{"compound": "BaP2TeS8", "space_group": "R-3, rhombohedral", "method": "r2SCAN", "energy offset between the first and second valence bands [eV]": 0.09}
{"compound": "Sc5CoNi4", "space_group": "P4/mmm", "method": "r²SCAN + spin-orbit coupling", "orbital moment per Co atom (M ∥ c) [Bohr magnetons]": 0.039, "orbital moment per Co atom (M ∥ a) [Bohr magnetons]": 0.043}
{"compound": "Cs3Mo2Cl9", "space_group": "P6_3/mmc, hexagonal", "method": "HSE06", "calculated E_g^dir [eV]": 3.67}
{"compound": "ScRhSi", "space_group": "P-62m, hexagonal", "method": "r2SCAN", "elastic stiffness C11 [GPa]": 285, "elastic stiffness C12 [GPa]": 97.4, "elastic stiffness C13 [GPa]": 119, "elastic stiffness C33 [GPa]": 226, "elastic stiffness C44 [GPa]": 103}